r2SCAN+SOC gives p-type carriers in trigonal ordered Cd$_{0.5}$Zn$_{0.5}$Se in P3m1 a highest power factor over relaxation time (with a coefficient of at least 100 microvolt per K, 300 K) of 4.5 ×10¹⁰ W/(m K² s).
r2SCAN+rVV10 and r2SCAN predicts that orthorhombic SrCaMgSbP in Cmc2$_{1}$ has an elastic constant (C44) of 20.8 GPa, an elastic constant (C55) of 37.2 GPa and an elastic constant (C66) of 39.2 GPa.
r2SCAN+SOC gives rhombohedral Ba$_{3}$Al$_{3}$P$_{5}$ (barium aluminum phosphide) in R$\bar{3}$c a undoped Seebeck coefficient with scattering by density of states (900 K) of 245 μV/K.
r2SCAN predicts that TmRuGa3 in Pm-3m has a phonon-limited resistivity at 300 K of 32.0 μΩ cm.
r2SCAN+rVV10 predicts that trigonal TeSe$_{2}$ in P$\bar{3}$m1 has an energy above hull of 12 meV/atom, a cohesive energy of 2.64 eV/atom, a density of 5.76 g/cm³ and a formation energy with spin-orbit coupling of 0.009 eV/atom.
r2SCAN predicts that LaMoO4Br in Pc has a static dielectric constant of 14.3.
r2SCAN predicts that zinc monoxide has a mean static permittivity of 9.0, a mean polar phonon of 70 meV and a mean phonon of 40 meV. Measurements on ZnO (P63mc) find a static permittivity of 8.75.
r2SCAN+rVV10 and r2SCAN predicts that orthorhombic Ba$_{2}$SnS$_{4}$ (barium tin sulfide) in Ama2 has an elastic constant (C11) of 55.2 GPa, an elastic constant (C12) of 21.7 GPa, an elastic constant (C13) of 28.7 GPa, an elastic constant (C22) of 43.4 GPa, an elastic constant (C23) of 18.4 GPa and an elastic constant (C33) of 76.0 GPa.
HSE06+SOC predicts that p-type carriers in hexagonal YAl$_{3}$C$_{3}$ (yttrium aluminum carbide) in P6$_{3}$/mmc has a Seebeck coefficient at 600 K (doping 1e+18 per cm³) of 472 μV/K, a Seebeck coefficient at 600 K (doping 1e+19 per cm³) of 303 μV/K, a Seebeck coefficient at 600 K (doping 1e+20 per cm³) of 130 μV/K and a Seebeck coefficient at 600 K (doping 1e+21 per cm³) of 58 μV/K.
r2SCAN gives Ba3(BO3)As in P63/mmc an isochoric specific heat at 298 K of 0.292 J/(g K).
r2SCAN and r2SCAN+rVV10 gives Sb3AsS6 in Pmc21 a highest polar longitudinal frequency of 371 cm-1.
r2SCAN gives triclinic CeHf$_{3}$O$_{8}$ (cerium hafnium oxide) in P$\bar{1}$ a strongest Raman line of 675 cm-1, a strongest Raman line percent of area of 15, a strongest Raman line efficiency of 230 ×10⁻⁹ per cm per sr, a total Raman efficiency of 1600 ×10⁻⁹ per cm per sr and a mean electronic permittivity of 5.10.